First-principles data

compound  system  method  remark  energy relative to the bulk rutile (P42/mnm) phase and free HF and H2O at 0 K [meV per cation]  energy of the crystal that it was cut from relative to the bulk rutile (P42/mnm) phase [meV per cation]
a free-standing (001) film of 6 cation layers cut from brookite (Pbca) TiO2  indexed on a 9.2 × 5.4 × 5.1 Å cell, with 1 × (O replaced by 2 F) on each face per 50 Å² cell  LDA on r2SCAN+rVV10 geometries  not checked against measurements; these methods wrongly put other TiO2 phases below rutile  132.8  -31.7